Simulation summary

formula	case	theory	remark	energy as two hydroxyls less that as the whole molecule [eV]
one added water molecule (whole or as two hydroxyls) in amorphous In-Zn oxide (In:Zn = 1:2)	at a site beside a void where it rests at charge 0 as two hydroxyls, with O bonded to Zn at 2.02 Å, In at 2.15 Å, In at 2.26 Å, and O bonded to Zn at 2.01 Å, Zn at 2.04 Å, In at 2.16 Å	HISS	a learned potential made the glass; not checked against measurements, and a related check on crystals missed; one site in one model	-0.79
interstitial H2O (molecular or as 2 OH) in low-density amorphous InGaZnO4 (ρ = 4.75 g/cm³)	at a site beside a void where it rests at charge 0 as two hydroxyls, with O bonded to Zn at 2.00 Å, In at 2.30 Å, In at 2.51 Å, and O bonded to Zn at 2.01 Å, In at 2.19 Å	HSE06 (relaxed in HSE06)	a learned potential made the glass; not checked against measurements, and a related check on crystals missed; one site in one model	-0.17
one added water molecule (whole or as two hydroxyls) in amorphous Ga-Zn oxide (Ga:Zn = 1:5)	mean over sites next to voids	DD-PBE0	a learned potential made the glass; not checked against measurements, and a related check on crystals missed	-0.74
one added water molecule (whole or as two hydroxyls) in amorphous In-Ga oxide (In:Ga = 1:1)	at a site beside a void where it rests at charge 0 as two hydroxyls, with O bonded to In at 2.12 Å, In at 2.17 Å, and O bonded to Ga at 1.99 Å, Ga at 2.09 Å, In at 2.27 Å	HSE06 (relaxed in HSE06)	a learned potential made the glass; not checked against measurements, and a related check on crystals missed; one site in one model; includes a lasting rearrangement of the glass	-0.06
one added water molecule (whole or as two hydroxyls) in amorphous Ga-Zn oxide (Ga:Zn = 1:1)	at a site beside a void where it rests at charge 0 as two hydroxyls, with O bonded to Ga at 1.88 Å, Ga at 1.98 Å, and O bonded to Ga at 2.00 Å, Ga at 2.14 Å, Ga at 2.20 Å	HSE06	a learned potential made the glass; not checked against measurements, and a related check on crystals missed; one site in one model	-0.15